First-principles data

According to Boltzmann equation in PET-MAD, on a structure that the potential relaxed and DFT didn't, Mg$_3$TeSe$_2$ (space group Imm2) (temperature: 300) has a mean lattice thermal conductivity κ$_L$ at room temperature (BTE, machine learning potential) of 12.65 W/(m K), a MLIP-BTE lattice thermal conductivity κ$_L$ in the best-conducting direction at room temperature of 14.37 W/(m K), a phonon thermal conductivity κ$_{ph}$ in the direction where it is lowest, from the Boltzmann equation with an ML potential at room temperature of 11.78 W/(m K), a ratio of κ$_L$ along the most conductive direction to that along the least conductive at room temperature (Boltzmann transport, ML interatomic potential) of 1.22, a mean phonon thermal conductivity κ$_{ph}$ at room temperature for isotopically pure material (Boltzmann transport, machine-learned force field) of 13.49 W/(m K) and a MLIP-predicted mean relative line width of the phonon modes at room temperature from the Peierls-Boltzmann equation of 0.64 %.